r2SCAN-D4/SMD//B3LYP-D4 gives Ge-Si bond breaking by NH₂O⁻(aq) in SiGe modeled as a GeH(OH)₂-SiH₃ cluster (3 additional explicit H₂O, etchant at 1 mol L⁻¹, associative reaction path) (remark: this method missed its lab check) a relative Gibbs energy of the post-reaction complex (25 °C, separated reactants as zero) of -22.2 kJ mol⁻¹. r2SCAN-D4/SMD//B3LYP-D4 gives the wet-etch step in which aqueous F⁻ together with NH₄⁺ breaks the Ge-Si bond of GeH(OH)₂-SiH₃ (cluster model for SiGe) (with 3 extra water molecules treated explicitly, 1 mol L⁻¹ preassembled etchant, via an associative pathway) (remark: this method missed its lab check) a relative Gibbs energy of the post-reaction complex (25 °C, separated reactants as zero) of 14.6 kJ mol⁻¹.